Computed values

Formula  Space group  Case  Theory  Mean atomic volume [Å^3/atom]
Al3Co6Y2B  P-6m2, #187  uniaxially strained by -2% along [0001]  PBEsol  13.4
Zn3PtBa  Pm-3m, #221  -  LDA+SOC  22.1
TcMnF6  Fm-3m, #225  spin-paired calculation  PBEsol  14.0
ordered Sr2AlGeAs0.5P0.5  Pm, #6  -  r2SCAN  29.3